Simulation summary

| Compound | Symmetry | Case | Functional | Remark | Result |
|---|---|---|---|---|---|
| TaSi2 | P6_222 | 0.2 atomic percent excess tantalum | RPBE + transition-state theory with r2SCAN vibrations | the same calculation in r2SCAN missed its lab check on diffusion in compounds; a lower path may exist | Arrhenius activation energy at 300 °C of the net-transport (not tracer) diffusivity of Ta (along c) 1.57 eV; log10 of the net-transport (not tracer) diffusivity of Ta in cm²/s at 100 °C (along c) -25.8; log10 of the net-transport (not tracer) diffusivity of Ta in cm²/s at 300 °C (along c) -18.4; log10 of the net-transport (not tracer) diffusivity of Ta in cm²/s at 400 °C (along c) -16.4 |
| Al3Ta | I4/mmm | 0.2 at.% excess Ta, D022 structure | r2SCAN + transition-state theory with r2SCAN vibrations | this method missed its lab check on diffusion in compounds; a lower path may exist | Arrhenius activation energy at 300 °C of the net-transport (not tracer) diffusivity of Ta (in the basal plane) 2.56 eV; log10 of the net-transport (not tracer) diffusivity of Ta in cm²/s at 100 °C (in the basal plane) -39.1; log10 of the net-transport (not tracer) diffusivity of Ta in cm²/s at 300 °C (in the basal plane) -27.0; log10 of the net-transport (not tracer) diffusivity of Ta in cm²/s at 400 °C (in the basal plane) -23.6; prefactor of the net-transport (not tracer) diffusivity of Ta (in the basal plane) 4e-05 cm²/s; activation volume of the net-transport (not tracer) diffusivity of Ta (in the basal plane) 0.81 atomic volumes |